When CaSn3 (Pm-3m) is calculated with r²SCAN+rVV10, the volumetric mass density is 6.29 g/cm3, the E_compound − E_competing phases is 17 meV per atom, the cohesion energy is 3.56 eV per atom and the total DOS at the Fermi energy is 0.24 per eV per atom. Experiment gives CaSn3 (Pm-3m) a density of 5.989 g/cm³ (298 K).

We ran HSE06 on Pr3ZnPO4 (R-3m) (remark: 4f levels left out) and found that its computed smallest direct band-gap energy Eg,dir is 2.52 eV.

We ran r²SCAN+rVV10 on a (0001) slab of LaPdSb (P6_3mc) and found that its specific surface energy is 1.38 J m⁻².

When LuCo2SiC (Cmcm) is calculated with r2SCAN, the volumetric mass density is 8.94 g/cm3, the E_compound − E_competing phases is -41 meV per atom, the cohesion energy is 5.78 eV per atom and the total DOS at the Fermi energy is 0.31 per eV per atom.